First-principles data

DFT-PBEsol predicts that Ba2SrSn3O9 (space group #123) has a density of 6.904 g/cm³, a mean distance to the closest neighbouring atom of 2.216 Å, a lattice parameter a of 4.105 Å, a cell length c of 12.31 Å and an average of the 6 shortest interatomic distances from the Sn site of 2.052 Å.
DFT-PBEsol gives Fe6PtPd (space group #225) (+1.5% uniaxial strain along [001]) a density of 10.67 g/cm³, a mean distance to the closest neighbouring atom of 2.578 Å, a minimum first-shell distance around Pd of 2.578 Å, a longest Pd bond length in the first coordination shell of 2.606 Å and a strain averaged over the two transverse directions of -0.658 %.
DFT-PBEsol gives Zn5S2Se2Te (space group #2) a density of 6.023 g/cm³, a mean distance to the closest neighbouring atom of 2.491 Å, a lattice parameter a of 3.715 Å, a cell parameter along the b axis of 6.486 Å, a cell length c of 8.376 Å and an average of the 6 shortest interatomic distances from the Zn site of 2.663 Å.
DFT-r2SCAN predicts that SrLaCu2Sn12 (space group #139) has a density of 6.637 g/cm³, a mean distance to the closest neighbouring atom of 2.957 Å, a lattice parameter a of 6.525 Å, a cell length c of 20.89 Å and an average of the 5 shortest interatomic distances from the Sn site of 3.052 Å.
DFT-PBEsol predicts that AgZn2ScSe4 (space group #6) has a density of 5.084 g/cm³, a mean distance to the closest neighbouring atom of 2.465 Å, a lattice parameter a of 6.564 Å, a cell parameter along the b axis of 4.061 Å, a cell length c of 7.346 Å and a β (conventional cell) of 90.13 degrees.
DFT-PBEsol predicts that In2ZrSnF10 (space group #12) has a density of 3.634 g/cm³, a mean distance to the closest neighbouring atom of 2.068 Å, a lattice parameter a of 10.04 Å, a cell parameter along the b axis of 7.648 Å, a cell length c of 8.282 Å and a β (conventional cell) of 115.3 degrees.
DFT-HSE06 gives K2MoO4 (space group #227) a density of 3.171 g/cm³, a mean distance to the closest neighbouring atom of 2.045 Å, a lattice parameter a of 9.992 Å and an average of the 6 shortest interatomic distances from the K site of 2.748 Å. Experiment gives K2MoO4 (monoclinic, C2/m) a density of 3.105 g/cm³ (X-ray powder diffraction).
DFT-r2SCAN gives KLi2Pb2Cl8 (space group #2) a density of 3.270 g/cm³, a mean distance to the closest neighbouring atom of 2.553 Å, a lattice parameter a of 7.474 Å, a cell parameter along the b axis of 7.527 Å, a cell length c of 7.921 Å and an average of the 6 shortest interatomic distances from the Li site of 2.943 Å.